Calculated properties

Task: estimate the vdW-DF3-opt2 result for Cu6AlGe (P4/mmm) (remark: doubtful: it includes the strain energy of another functional's geometry).
Answer: ΔE_mix vs. Pm-3m Cu3Ge and Pm-3m Cu3Al 5.416 meV atom⁻¹